Relaxed structures from a DFT study of a Si vacancy near the interface of Si2N2O on Si(001)

They can include metastable forms and reference structures, such as a clean host or a free molecule. Learned potentials proposed many of the starting structures, and made any amorphous part.

A periodic cell (H16N100O50Si321, charge +1, net moment 1 μB), relaxed in HSE06:
487
Lattice="11.5491 11.5491 0 -11.5491 11.5491 0 -0.0578 0.2343 28.0609" pbc="T T T"
O -4.225 7.471 0.104
O 7.32 7.482 0.076
N -0.215 11.782 0.165
N 11.322 11.771 0.163
N -8.045 14.874 0.375
N 3.502 14.877 0.364
Si 6.529 11.488 0.645
Si -2.051 3.906 0.729
Si -5.005 11.509 0.685
Si -2.048 15.458 0.734
Si 5.86 7.645 0.836
Si -5.682 7.631 0.869
Si 1.378 7.771 0.897
Si -10.171 11.88 0.888
Si 1.388 11.882 0.892
Si -6.449 15.245 0.942
Si 5.096 15.24 0.941
Si 1.357 19.309 0.926
Si -1.063 7.799 1.014
Si 9.698 11.648 0.978
Si -1.839 11.653 0.981
Si -1.076 19.349 1.022
Si 2.081 4.019 1.15
Si 2.08 15.567 1.144
Si -9.648 9.807 2.046
Si 1.906 9.807 2.043
Si -1.919 5.861 2.1
Si 5.96 9.65 2.086
Si -5.584 9.651 2.098
Si 5.811 13.348 2.109
Si -5.722 13.365 2.133
Si -1.919 17.41 2.108
Si 5.585 5.721 2.182
Si 5.584 17.258 2.201
Si -2.013 2.056 2.255
Si -1.779 9.679 2.255
Si -2.008 13.608 2.261
Si -1.789 21.229 2.26
Si 1.683 2.079 2.416
Si 1.939 5.984 2.365
Si 1.682 13.631 2.416
Si 1.929 17.523 2.38
Si -7.641 9.76 3.386
Si 3.91 9.756 3.385
Si -3.903 5.808 3.46
Si -7.73 13.46 3.497
Si 3.814 13.459 3.493
Si -3.904 17.361 3.455
Si -0.057 5.773 3.601
Si -3.752 9.618 3.568
Si 7.785 9.616 3.565
Si 0.107 9.748 3.62
Si -3.903 13.537 3.606
Si 7.63 13.532 3.587
Si -0.063 17.315 3.618
Si 0.1 21.295 3.622
Si -0.177 2.035 3.746
Si 3.841 5.923 3.702
Si 3.833 17.474 3.711
Si -0.174 13.588 3.753
Si -3.873 3.924 4.905
Si -3.847 7.706 4.916
Si 0.009 7.763 4.918
Si -7.664 7.9 4.928
Si 3.892 7.891 4.926
Si -7.696 11.592 4.9
Si -3.826 11.576 4.919
Si 3.845 11.591 4.896
Si 7.712 11.579 4.908
Si -7.683 15.42 4.884
Si 3.845 15.42 4.884
Si -3.851 15.482 4.91
Si -3.852 19.253 4.917
Si 0.002 19.311 4.925
Si -0.017 0.072 5.02
Si -0.048 3.94 5.05
Si -0.014 11.622 5.021
Si -0.052 15.486 5.071
Si -1.988 3.928 6.331
Si 1.956 3.883 6.273
Si -5.752 7.81 6.309
Si -1.919 7.752 6.295
Si 1.95 7.78 6.278
Si 5.796 7.789 6.318
Si -9.601 11.615 6.303
Si -5.76 11.608 6.27
Si -1.944 11.592 6.346
Si 1.946 11.617 6.309
Si 5.78 11.61 6.261
Si 9.595 11.589 6.333
Si 1.948 15.431 6.296
Si -5.763 15.461 6.273
Si 5.753 15.47 6.27
Si -1.928 19.293 6.302
Si 1.943 19.332 6.282
Si -1.984 15.476 6.361
Si -5.784 5.844 7.635
Si 1.98 5.815 7.611
Si 5.77 13.541 7.643
Si 1.963 17.373 7.625
Si -1.93 5.838 7.674
Si -9.62 9.696 7.665
Si -5.744 9.731 7.685
Si -1.937 9.673 7.694
Si 1.927 9.693 7.664
Si 5.794 9.725 7.665
Si -9.59 13.539 7.659
Si -5.723 13.536 7.653
Si -1.932 13.531 7.696
Si 1.944 13.532 7.683
Si 9.604 13.538 7.664
Si -5.754 17.365 7.655
Si -1.934 17.387 7.704
Si -1.946 21.221 7.686
Si 0.009 1.99 8.989
Si -3.86 5.842 9.012
Si 0.043 5.787 8.965
Si 3.876 5.791 9.004
Si -7.683 9.719 9.027
Si 0.014 9.683 9.033
Si 3.864 9.719 9.018
Si 0.01 13.53 9.038
Si 3.854 13.541 9.045
Si -7.658 13.561 9.001
Si 7.687 13.556 9.023
Si 0.035 17.345 8.997
Si 3.858 17.375 9.013
Si 0.007 21.236 9.022
Si -3.839 9.733 9.081
Si 7.688 9.713 9.056
Si -3.82 13.514 9.089
Si -3.845 17.352 9.074
Si 0.043 7.701 10.307
Si 3.9 7.743 10.285
Si -7.687 7.763 10.338
Si 0.035 19.272 10.329
Si -3.83 3.925 10.401
Si 0.038 3.889 10.384
Si -3.873 7.767 10.351
Si -11.533 11.638 10.362
Si 0.018 11.614 10.412
Si 3.823 11.631 10.437
Si -7.658 11.673 10.38
Si 7.687 11.66 10.408
Si -7.665 15.438 10.424
Si 0.033 15.444 10.42
Si 3.866 15.466 10.413
Si -3.868 19.309 10.373
Si -3.773 11.627 10.521
Si -3.793 15.412 10.488
Si -1.903 7.708 11.616
Si 2 7.72 11.616
Si -1.903 19.273 11.648
Si -5.787 7.742 11.711
Si 5.752 7.725 11.714
Si -9.597 11.712 11.717
Si 9.644 11.651 11.722
Si 1.951 19.321 11.693
Si -1.88 3.898 11.762
Si 1.944 3.873 11.79
Si 1.887 11.636 11.837
Si -5.76 11.67 11.794
Si 5.756 11.677 11.778
Si -5.751 15.409 11.82
Si 1.947 15.47 11.798
Si 5.798 15.473 11.767
Si -1.793 11.57 11.906
Si -1.83 15.372 11.877
Si 1.983 5.862 13.044
Si 1.846 9.573 13.023
Si -5.807 9.681 13.01
Si 5.706 9.677 12.999
Si -9.613 9.753 12.959
Si -1.899 21.209 12.955
Si -5.748 5.845 13.118
Si -1.904 5.874 13.054
Si -1.8 9.499 13.099
Si -5.758 17.362 13.122
Si -1.931 17.405 13.077
Si 1.962 17.439 13.112
Si -1.845 1.987 13.161
Si 1.988 13.587 13.248
Si 5.818 13.601 13.201
Si -9.6 13.545 13.25
Si -5.724 13.536 13.288
Si -1.676 13.45 13.382
Si -3.829 9.521 14.232
Si 7.68 9.558 14.206
Si 0.056 6.302 14.307
Si -7.742 9.711 14.341
Si 3.748 9.726 14.328
Si 0.025 21.436 14.278
Si -0.014 17.61 14.385
Si -3.808 5.812 14.466
Si 3.871 5.767 14.486
Si 0.087 8.877 14.496
Si 7.785 13.51 14.513
Si -3.839 17.329 14.481
Si 3.892 17.388 14.501
Si 0.012 2.136 14.648
Si -3.696 13.461 14.591
Si 3.911 13.626 14.617
Si -7.693 13.511 14.695
Si 0.311 13.632 14.929
Si -3.737 11.33 15.64
Si 7.625 11.391 15.584
Si 3.777 7.798 15.66
Si 7.599 7.768 15.726
Si 3.799 19.379 15.725
Si -0.003 19.611 15.671
Si 0.018 4.384 15.76
Si -3.877 7.763 15.769
Si 3.726 11.57 15.795
Si -3.721 3.918 15.879
Si -7.695 11.439 15.921
Si -3.695 15.442 15.917
Si 0.06 15.838 15.864
Si -0.096 23.12 15.933
Si -7.713 15.518 16.07
Si 3.829 15.599 16.071
Si 0.129 9.956 16.679
Si 1.474 12.001 16.697
Si -5.62 10.675 16.901
Si 5.757 10.738 16.866
Si -1.993 19.809 16.904
Si -1.953 8.394 17.001
Si -5.862 8.176 17.063
Si 5.631 8.193 17.062
Si 1.871 19.47 17.096
Si -1.799 4.486 17.241
Si 2.005 7.668 17.202
Si 9.348 11.159 17.151
Si -5.63 15.198 17.226
Si 5.901 15.258 17.212
Si 1.8 4.54 17.279
Si -9.704 11.125 17.265
Si -1.787 16 17.318
Si 1.822 16.302 17.333
Si -2.132 10.969 17.362
N 1.318 9.098 17.852
N 1.658 6.202 18.013
N 9.092 9.628 18.032
O 9.271 12.588 17.993
N 1.711 17.936 18.048
N 1.912 21.03 17.998
O -2.157 12.472 18.06
H -1.426 3.427 18.204
N -2.648 9.556 18.233
N 6.067 13.77 18.227
N -5.455 13.724 18.258
H -1.471 14.922 18.278
O 1.44 3.439 18.443
Si -1.761 6.605 18.422
O 5.288 7.238 18.394
O -6.224 7.272 18.424
N 1.786 12.427 18.387
O 1.458 15.216 18.515
Si -1.788 18.168 18.457
N -9.623 12.199 18.625
N -5.237 16.224 18.623
N 6.289 16.258 18.627
Si -5.391 12.024 18.737
Si 6.101 12.081 18.704
N -3.3 7.09 19.053
N -3.307 18.743 19.064
Si 1.708 2.189 19.432
Si 5.496 5.96 19.406
Si 1.646 13.878 19.385
Si 5.477 17.538 19.431
Si 8.279 8.89 19.45
N 4.76 11.25 19.545
Si 3.186 11.927 19.509
Si -2.688 12.972 19.512
Si 8.815 13.026 19.473
Si -4.903 14.79 19.503
Si 6.61 14.818 19.491
Si -3.364 8.743 19.581
Si 1.431 9.41 19.586
N -6.702 11.211 19.607
N -0.545 18.627 19.637
Si 1.069 6.524 19.694
N -0.571 6.983 19.667
Si -8.238 11.895 19.722
Si 1.103 18.149 19.697
Si 1.646 21.035 19.704
H -3.632 6.486 19.797
N 7.451 12.054 19.848
O 6.777 9.427 19.864
N -4.054 12.002 19.88
N 3.287 13.616 19.888
N 8.218 14.586 19.945
H -3.663 18.268 19.887
N 4.098 5.121 19.974
O -4.813 9.335 20.012
N -8.193 13.605 19.964
N -3.305 14.535 19.965
N 4.083 16.69 19.991
O 0.068 21.235 20.037
O -0.1 9.615 20.067
N 2.057 7.92 20.249
N 2.326 10.671 20.379
O 10.088 12.736 20.434
N 2.08 19.491 20.363
O -1.439 12.7 20.497
N -9.026 10.645 20.637
Si 4.064 14.95 20.624
Si 5.468 10.05 20.685
Si -7.434 14.956 20.655
Si -0.727 19.981 20.714
N 1.341 5.291 20.776
O -5.317 6.502 20.838
O 6.244 6.49 20.802
Si -0.808 8.317 20.763
Si -6.096 10.013 20.79
O 5.653 14.639 20.803
O -5.846 14.659 20.832
N 1.319 16.905 20.797
N 0.79 2.488 20.942
N 0.748 14.098 20.914
N -2.35 20.378 20.917
N -2.429 8.638 21.034
Si 2.998 5.462 21.227
Si 2.983 17.028 21.246
N 4.694 8.612 21.361
N -6.874 8.599 21.481
Si -0.734 2.076 21.584
Si -4.071 11.858 21.599
Si 7.462 11.901 21.569
Si -0.729 13.633 21.617
Si -3.14 3.276 21.662
Si 3.046 8.143 21.721
Si -3.148 14.785 21.689
O -1.53 3.506 21.769
Si 1.341 3.886 21.805
O -1.549 15.046 21.817
Si 1.302 15.484 21.785
Si 3.031 19.686 21.838
N 3.06 3.879 21.873
N 5.989 11.152 21.933
N 3.02 15.422 21.852
N -5.554 11.145 22.003
H -3.888 4.448 22.099
Si -5.689 7.455 22.135
Si 5.874 7.474 22.072
Si 2.337 10.807 22.098
H -3.916 15.947 22.114
O -0.063 8.138 22.188
O -0.074 19.748 22.184
Si -9.149 10.787 22.312
N -2.857 10.941 22.347
N 8.673 10.995 22.328
N 3.056 6.608 22.464
Si -2.928 9.261 22.544
Si 8.652 9.311 22.465
O 3.572 11.725 22.497
N -3.527 13.288 22.489
N 8.008 13.332 22.465
N 3.036 18.13 22.526
N 7.13 8.496 22.71
O 1.044 11.477 22.745
N -4.456 8.486 22.818
N 2.513 9.297 22.846
O -10.492 11.457 22.846
O -7.955 11.714 22.79
N -9.02 9.261 23.009
Si 5.045 11.886 23.134
N -0.828 1.434 23.204
Si -6.429 11.882 23.249
N -0.819 12.972 23.229
N 5.105 13.59 23.337
N 0.792 4.282 23.437
N 5.363 6.408 23.439
Si -2.424 12.243 23.41
Si 9.103 12.28 23.396
N -6.401 13.594 23.387
H -5.524 14.093 23.42
H 5.999 14.061 23.361
N 0.772 15.802 23.439
N -6.198 6.372 23.479
H 6.749 8.823 23.598
H -4.878 8.861 23.665
Si -0.489 19.623 23.746
Si -0.482 8.065 23.754
O -3.622 17.609 23.845
Si 0.788 1.115 23.889
O -3.625 6.042 23.873
N -1.84 9.116 23.943
Si 0.798 12.623 23.873
N -1.042 18.045 23.947
N -1.854 20.681 23.899
Si 3.759 5.995 23.962
N -1.047 6.498 23.97
N -9.376 13.71 23.955
N 2.179 13.665 23.957
Si 3.745 17.522 24.002
Si -7.698 14.171 24.299
Si 3.845 14.164 24.295
N 3.481 4.339 24.425
Si -0.251 5.106 24.436
N 3.456 15.865 24.433
Si -0.257 16.65 24.433
Si 2.177 9.371 24.531
Si -5.044 5.972 24.625
Si -5.04 17.545 24.596
Si 1.878 3.713 24.683
N 5.3 11.378 24.742
Si 1.858 15.22 24.672
Si 2.139 20.909 24.666
Si -2.369 5.93 24.842
N 0.885 8.219 24.795
H 1.77 10.71 24.831
N -6.138 11.371 24.842
Si -2.371 17.488 24.821
N -3.03 11.569 24.917
N 8.497 11.582 24.896
N 0.834 19.756 24.857
N -1.686 4.351 25.031
H -9.849 10.69 24.966
N -1.699 15.907 25.03
H 5.125 10.432 25.051
H -6.38 10.441 25.158
Si -2.357 10.037 25.307
Si 9.188 10.052 25.266
O 6.53 16.031 25.258
O -5.01 16.064 25.256
N 3.196 6.803 25.38
O 0.551 12.223 25.429
O -10.998 12.293 25.449
N 3.18 18.346 25.412
O 3.436 9.304 25.63
O 6.416 7.167 25.729
O -5.135 7.13 25.77
O -8.145 9.307 25.756
N 0.681 5.536 25.867
Si 1.508 7 25.852
N 0.668 17.062 25.87
Si 1.484 18.529 25.88
Si 5.401 12.524 26.025
N -7.433 13.645 25.965
N 4.12 13.641 25.96
O -3.479 9.191 26.134
O 8.077 9.211 26.113
Si -6.132 12.554 26.079
N -4.683 13.527 26.138
N 6.851 13.503 26.124
O -2.672 18.24 26.228
N 1.636 3.259 26.344
O -2.669 6.674 26.254
O -1.152 10.49 26.304
N -1.754 13.293 26.328
N 9.783 13.288 26.325
N 1.62 14.776 26.34
O -1.145 22.053 26.254
Si -3.293 12.543 26.375
Si 8.246 12.536 26.368
Si -1.793 3.43 26.458
Si -0.576 12.025 26.541
Si 10.966 12.033 26.539
Si -1.794 14.987 26.459
Si -3.873 7.706 26.611
Si 3.536 7.986 26.6
Si -4.672 15.191 26.61
Si 6.869 15.164 26.61
Si -3.873 19.276 26.585
Si 3.516 19.499 26.66
Si 2.94 13.985 27.146
Si -8.612 13.991 27.151
Si 0.796 4.43 27.265
Si 0.794 15.96 27.262
N -3.182 3.865 27.379
N 1.981 7.712 27.36
O 5.465 11.642 27.406
N -3.179 15.434 27.385
N 1.958 19.212 27.401
O -6.106 11.708 27.479
O -5.764 15.774 27.604
O 5.792 15.767 27.61
N -0.763 3.989 27.698
O -6.868 8.02 27.743
O 4.692 8.07 27.694
H -1.535 8.155 27.665
N -0.764 15.536 27.705
H -1.539 19.703 27.669
O -9.154 12.57 27.785
O 2.414 12.563 27.791
N 8.136 11.845 28.001
N -3.408 11.856 28.012

A periodic cell (H16N100O50Si321), relaxed in HSE06:
487
Lattice="11.5491 11.5491 0 -11.5491 11.5491 0 -0.0578 0.2343 28.0609" pbc="T T T"
O -4.224 7.478 0.106
O 7.318 7.482 0.072
N -0.214 11.782 0.162
N 11.324 11.77 0.16
N -8.045 14.874 0.371
N 3.502 14.879 0.364
Si 6.53 11.489 0.645
Si -2.048 3.906 0.728
Si -5.005 11.511 0.683
Si -2.048 15.458 0.735
Si 5.858 7.645 0.832
Si -5.684 7.634 0.868
Si 1.379 7.771 0.893
Si -10.17 11.881 0.886
Si 1.388 11.883 0.89
Si -6.449 15.245 0.94
Si 5.096 15.241 0.943
Si 1.357 19.311 0.927
Si -1.061 7.801 1.012
Si 9.699 11.648 0.976
Si -1.838 11.654 0.978
Si -1.076 19.349 1.023
Si 2.082 4.02 1.146
Si 2.08 15.568 1.144
Si -9.647 9.809 2.046
Si 1.907 9.808 2.041
Si -1.917 5.862 2.099
Si 5.96 9.65 2.084
Si -5.583 9.654 2.098
Si 5.812 13.348 2.111
Si -5.721 13.366 2.132
Si -1.918 17.409 2.108
Si 5.585 5.722 2.181
Si 5.585 17.26 2.201
Si -2.011 2.057 2.254
Si -1.778 9.681 2.254
Si -2.007 13.607 2.26
Si -1.788 21.23 2.26
Si 1.685 2.08 2.414
Si 1.94 5.984 2.362
Si 1.683 13.632 2.416
Si 1.93 17.524 2.38
Si -7.64 9.762 3.387
Si 3.911 9.756 3.385
Si -3.901 5.81 3.459
Si -7.729 13.461 3.497
Si 3.815 13.46 3.495
Si -3.904 17.361 3.456
Si -0.054 5.774 3.601
Si -3.751 9.619 3.567
Si 7.786 9.616 3.564
Si 0.108 9.748 3.619
Si -3.902 13.537 3.606
Si 7.633 13.533 3.587
Si -0.062 17.315 3.618
Si 0.101 21.296 3.623
Si -0.174 2.036 3.746
Si 3.841 5.924 3.701
Si 3.834 17.475 3.712
Si -0.173 13.588 3.753
Si -3.869 3.926 4.905
Si -3.844 7.708 4.916
Si 0.012 7.765 4.918
Si -7.661 7.901 4.929
Si 3.893 7.891 4.927
Si -7.695 11.594 4.903
Si -3.825 11.577 4.921
Si 3.846 11.591 4.898
Si 7.714 11.579 4.908
Si -7.681 15.42 4.886
Si 3.847 15.421 4.886
Si -3.85 15.481 4.911
Si -3.851 19.253 4.917
Si 0.004 19.312 4.925
Si -0.014 0.073 5.021
Si -0.045 3.942 5.05
Si -0.013 11.622 5.022
Si -0.051 15.486 5.071
Si -1.985 3.931 6.332
Si 1.957 3.885 6.275
Si -5.749 7.812 6.31
Si -1.916 7.755 6.295
Si 1.951 7.781 6.28
Si 5.798 7.789 6.318
Si -9.599 11.617 6.305
Si -5.758 11.609 6.274
Si -1.943 11.592 6.348
Si 1.947 11.615 6.31
Si 5.782 11.611 6.262
Si 9.597 11.591 6.333
Si 1.948 15.429 6.297
Si -5.761 15.46 6.275
Si 5.756 15.473 6.27
Si -1.926 19.293 6.302
Si 1.945 19.333 6.283
Si -1.983 15.475 6.362
Si -5.778 5.846 7.637
Si 1.982 5.816 7.615
Si 5.774 13.544 7.642
Si 1.966 17.373 7.625
Si -1.942 1.991 7.665
Si -1.924 5.842 7.675
Si -9.617 9.697 7.667
Si -5.74 9.731 7.689
Si -1.934 9.674 7.698
Si 1.928 9.693 7.667
Si 5.795 9.725 7.666
Si -9.588 13.54 7.663
Si -5.722 13.537 7.659
Si -1.931 13.531 7.699
Si 1.943 13.53 7.684
Si -5.751 17.364 7.656
Si -1.932 17.387 7.705
Si -1.943 21.221 7.686
Si 0.011 1.994 8.993
Si -3.853 5.849 9.014
Si 0.047 5.792 8.971
Si 3.88 5.79 9.008
Si -7.681 9.719 9.03
Si 0.016 9.683 9.039
Si 3.867 9.718 9.02
Si 0.01 13.525 9.043
Si 3.856 13.54 9.041
Si -7.657 13.561 9.007
Si 7.691 13.561 9.025
Si 0.038 17.342 8.998
Si 3.861 17.376 9.011
Si 0.01 21.236 9.023
Si -3.835 9.733 9.087
Si 7.691 9.713 9.056
Si -3.818 13.513 9.095
Si -3.843 17.351 9.076
Si 0.047 7.703 10.318
Si 3.9 7.741 10.289
Si -7.683 7.761 10.339
Si 0.038 19.271 10.33
Si -3.82 3.933 10.402
Si 0.04 3.893 10.39
Si -3.864 7.769 10.362
Si -11.53 11.639 10.363
Si 0.018 11.611 10.422
Si 3.826 11.633 10.434
Si -7.654 11.672 10.385
Si 7.69 11.661 10.407
Si -7.663 15.44 10.432
Si 0.035 15.442 10.422
Si 3.869 15.465 10.406
Si -3.865 19.31 10.373
Si -3.767 11.627 10.53
Si -3.791 15.413 10.492
Si -1.895 7.715 11.634
Si 2.005 7.731 11.625
Si -1.899 19.27 11.648
Si -5.785 7.741 11.713
Si 5.754 7.725 11.715
Si -9.595 11.714 11.72
Si 9.647 11.652 11.722
Si 1.954 19.321 11.694
Si -1.874 3.911 11.773
Si 1.944 3.883 11.8
Si 1.896 11.634 11.836
Si -5.757 11.665 11.801
Si 5.758 11.676 11.774
Si -5.747 15.405 11.828
Si 1.952 15.468 11.796
Si 5.803 15.475 11.755
Si -1.792 11.561 11.923
Si -1.828 15.365 11.881
Si 1.829 9.58 13.033
Si -5.801 9.675 13.017
Si 5.701 9.678 12.999
Si -9.611 9.754 12.96
Si -1.898 21.208 12.953
Si -5.749 5.838 13.113
Si -1.901 5.884 13.077
Si 1.974 5.874 13.057
Si -1.808 9.494 13.134
Si -5.758 17.362 13.124
Si -1.929 17.4 13.077
Si 1.963 17.437 13.11
Si -1.839 1.989 13.16
Si 1.997 13.588 13.244
Si 5.831 13.606 13.187
Si -9.595 13.549 13.253
Si -5.712 13.53 13.296
Si -1.664 13.447 13.391
Si 7.68 9.549 14.2
Si 0.057 6.329 14.339
Si -3.842 9.479 14.263
Si -7.741 9.712 14.34
Si 3.742 9.739 14.325
Si 0.025 21.437 14.278
Si -0.013 17.607 14.387
Si -3.823 5.8 14.471
Si 3.869 5.78 14.489
Si 7.79 13.502 14.507
Si -3.837 17.317 14.482
Si 3.892 17.39 14.499
Si 0.073 8.923 14.557
Si -3.685 13.426 14.604
Si 3.931 13.631 14.601
Si 0.016 2.142 14.65
Si -7.687 13.512 14.698
Si 0.331 13.621 14.934
Si 7.645 11.381 15.576
Si 3.762 7.813 15.663
Si 7.593 7.759 15.721
Si -3.692 11.289 15.663
Si 3.787 19.381 15.724
Si -0.01 19.611 15.67
Si 0.006 4.389 15.766
Si -3.902 7.718 15.81
Si 3.768 11.589 15.79
Si -3.72 3.902 15.877
Si -7.678 11.437 15.924
Si -3.693 15.423 15.914
Si 0.065 15.831 15.859
Si -0.086 23.122 15.933
Si -7.716 15.525 16.068
Si 3.833 15.597 16.064
Si 0.142 10.051 16.689
Si 1.534 11.977 16.701
Si -1.932 8.335 16.936
Si -5.602 10.661 16.897
Si 5.782 10.74 16.855
Si -2.001 19.802 16.898
Si -5.881 8.16 17.068
Si 5.624 8.193 17.053
Si 9.361 11.151 17.147
Si 1.862 19.468 17.091
Si 1.957 7.687 17.177
Si -5.632 15.193 17.222
Si 5.901 15.253 17.209
Si -1.81 4.469 17.256
Si 1.792 4.55 17.275
Si -9.692 11.125 17.258
Si -1.784 15.992 17.313
Si 1.825 16.298 17.328
Si -2.054 10.93 17.36
N 1.3 9.114 17.855
N 1.644 6.213 18
N 9.093 9.622 18.029
O 9.271 12.577 17.992
N 1.71 17.933 18.045
N 1.912 21.03 17.995
O -2.175 12.456 18.051
H -1.422 3.373 18.173
N -2.623 9.507 18.211
N 6.065 13.766 18.229
N -5.463 13.72 18.256
H -1.464 14.916 18.276
O 1.448 3.445 18.443
Si -1.812 6.6 18.409
O 5.293 7.238 18.389
O -6.254 7.27 18.439
N 1.815 12.432 18.399
O 1.473 15.216 18.518
Si -1.786 18.162 18.451
N -9.618 12.201 18.62
N -5.238 16.22 18.619
N 6.283 16.253 18.625
Si -5.389 12.017 18.73
Si 6.106 12.077 18.698
N -3.329 7.049 19.114
N -3.304 18.738 19.064
Si 1.711 2.191 19.425
Si 5.495 5.959 19.397
Si 8.279 8.886 19.447
Si 1.665 13.876 19.387
Si 5.484 17.538 19.435
N 4.766 11.246 19.54
Si 3.194 11.929 19.513
Si -2.689 12.96 19.496
Si 8.816 13.023 19.469
Si -4.905 14.785 19.498
Si 6.61 14.817 19.489
N -0.587 6.991 19.649
Si -3.357 8.729 19.559
Si 1.428 9.415 19.583
N -6.702 11.209 19.605
N -0.543 18.625 19.634
Si 1.05 6.532 19.678
Si -8.236 11.895 19.719
Si 1.106 18.146 19.692
Si 1.647 21.035 19.7
N 7.454 12.051 19.848
H -3.575 6.499 19.929
O 6.779 9.423 19.866
N -4.06 12.002 19.882
N 3.3 13.615 19.912
N 8.219 14.583 19.942
H -3.662 18.261 19.885
N 4.094 5.123 19.965
O -4.807 9.333 20.006
N -8.193 13.604 19.966
N -3.306 14.528 19.957
N 4.088 16.686 19.998
O 0.068 21.233 20.036
O -0.093 9.627 20.089
N 2.051 7.92 20.245
N 2.339 10.667 20.383
O 10.087 12.733 20.433
N 2.08 19.491 20.36
O -1.442 12.699 20.494
N -9.029 10.646 20.634
Si -7.437 14.961 20.649
Si 4.073 14.954 20.634
Si 5.467 10.049 20.68
Si -0.726 19.977 20.709
N 1.332 5.297 20.763
O 6.24 6.489 20.798
Si -0.813 8.318 20.752
Si -6.088 10.01 20.781
O 5.664 14.644 20.812
O -5.849 14.664 20.831
N 1.321 16.906 20.798
N 0.789 2.49 20.936
O -5.331 6.493 20.856
N 0.753 14.098 20.914
N -2.349 20.375 20.915
N -2.43 8.644 21.03
Si 2.989 5.468 21.212
Si 2.986 17.029 21.246
N 4.691 8.614 21.359
N -6.874 8.604 21.483
Si -0.733 2.075 21.58
Si -4.073 11.86 21.595
Si 7.461 11.9 21.566
Si -0.728 13.633 21.608
Si -3.14 3.275 21.657
Si 3.039 8.144 21.712
Si -3.147 14.783 21.676
O -1.53 3.504 21.768
Si 1.333 3.894 21.792
O -1.547 15.046 21.81
Si 1.305 15.484 21.784
Si 3.032 19.687 21.834
N 3.052 3.886 21.864
N 5.989 11.151 21.932
N 3.022 15.426 21.86
N -5.554 11.143 22.001
H -3.884 4.448 22.098
Si -5.693 7.459 22.14
Si 5.87 7.475 22.064
Si 2.337 10.805 22.096
H -3.911 15.948 22.102
O -0.068 8.125 22.181
O -0.075 19.745 22.181
Si -9.149 10.786 22.308
N -2.86 10.945 22.348
N 8.671 10.993 22.328
N 3.054 6.609 22.455
Si -2.929 9.262 22.535
Si 8.65 9.309 22.46
O 3.57 11.72 22.513
N -3.53 13.291 22.488
N 8.008 13.332 22.464
N 3.036 18.132 22.527
N 7.128 8.495 22.706
O 1.044 11.476 22.744
N -4.457 8.488 22.82
N 2.509 9.294 22.844
O -10.492 11.456 22.845
O -7.957 11.709 22.796
N -9.025 9.26 23.006
Si 5.047 11.883 23.136
N -0.828 1.433 23.201
Si -6.428 11.879 23.244
N -0.819 12.975 23.224
N 5.107 13.588 23.34
H 5.997 14.064 23.347
N 0.789 4.283 23.432
N 5.361 6.408 23.434
Si -2.425 12.247 23.405
Si 9.103 12.28 23.392
N -6.402 13.591 23.383
H -5.526 14.093 23.398
N 0.773 15.804 23.441
N -6.201 6.378 23.489
H 6.741 8.833 23.586
Si -0.484 8.063 23.745
H -4.879 8.868 23.664
Si -0.49 19.621 23.742
O -3.623 17.61 23.843
Si 0.787 1.116 23.884
O -3.628 6.043 23.878
N -1.84 9.117 23.939
Si 0.797 12.624 23.867
N -1.044 18.044 23.947
N -1.855 20.68 23.896
Si 3.756 5.995 23.952
N -1.051 6.497 23.971
N -9.376 13.708 23.952
N 2.179 13.666 23.958
Si 3.743 17.524 24.003
Si -7.699 14.171 24.293
Si 3.845 14.164 24.293
N 3.48 4.338 24.418
Si -0.253 5.105 24.432
N 3.456 15.865 24.437
Si -0.257 16.65 24.434
Si 2.173 9.368 24.527
Si -5.047 5.975 24.629
Si -5.043 17.547 24.591
Si 1.877 3.713 24.673
N 5.305 11.377 24.744
Si 1.859 15.219 24.67
Si 2.136 20.907 24.662
Si -2.371 5.931 24.845
N 0.881 8.217 24.791
H 1.764 10.706 24.832
N -6.135 11.372 24.84
Si -2.372 17.487 24.818
N -3.028 11.571 24.916
N 8.499 11.583 24.895
N 0.831 19.755 24.855
N -1.688 4.35 25.031
H -9.856 10.686 24.966
N -1.7 15.907 25.031
H 5.125 10.432 25.055
H -6.374 10.442 25.157
Si -2.355 10.037 25.301
Si 9.188 10.052 25.263
O 6.528 16.033 25.262
O -5.01 16.067 25.255
N 3.193 6.801 25.374
O 0.55 12.227 25.425
O -10.999 12.296 25.446
N 3.176 18.345 25.415
O 3.435 9.302 25.626
O 6.414 7.169 25.725
Si 1.505 7 25.847
O -5.134 7.132 25.777
O -8.147 9.307 25.751
N 0.677 5.537 25.866
N 0.662 17.066 25.874
Si 1.481 18.53 25.881
Si 5.402 12.526 26.024
N -7.432 13.646 25.96
N 4.121 13.641 25.959
O -3.476 9.193 26.133
O 8.077 9.211 26.111
Si -6.13 12.556 26.075
N -4.681 13.529 26.137
N 6.852 13.504 26.125
O -2.674 18.24 26.226
N 1.637 3.261 26.338
O -2.668 6.674 26.258
O -1.15 10.491 26.301
N -1.754 13.294 26.329
N 9.783 13.288 26.326
N 1.62 14.779 26.34
O -1.144 22.053 26.252
Si -3.292 12.544 26.372
Si 8.247 12.536 26.366
Si -1.793 3.43 26.457
Si -0.575 12.026 26.538
Si 10.967 12.033 26.536
Si -1.794 14.988 26.46
Si -3.871 7.71 26.613
Si 3.534 7.984 26.594
Si -4.672 15.193 26.607
Si 6.87 15.165 26.612
Si -3.874 19.277 26.581
Si 3.514 19.501 26.659
Si -8.612 13.993 27.146
Si 2.94 13.986 27.144
Si 0.796 4.431 27.26
Si 0.793 15.962 27.261
N -3.181 3.866 27.381
N 1.98 7.71 27.356
O 5.464 11.645 27.407
N -3.179 15.435 27.385
N 1.956 19.217 27.401
O -6.104 11.712 27.476
O -5.764 15.775 27.603
O 5.794 15.767 27.614
N -0.761 3.988 27.698
O -6.87 8.023 27.742
O 4.689 8.068 27.691
H -1.535 8.157 27.663
N -0.764 15.535 27.706
H -1.538 19.701 27.67
O -9.154 12.573 27.782
O 2.414 12.565 27.79
N 8.136 11.844 28.001
N -3.408 11.857 28.01
